Compound, System, Functional, d_min(Mn-Ru) at the Mn solute [Å], Bader charge of the Mn solute [e], on-site moment of the Mn solute by Hirshfeld population analysis [Bohr magnetons], Voronoi volume VV of solute Mn [Å^3]
Mn at the (11-23)[1-100] symmetric tilt grain boundary in hcp Ru, "most stable site, one solute atom per 0.83 nm²", r²SCAN, 2.67, 0.77, 3.68, 15.6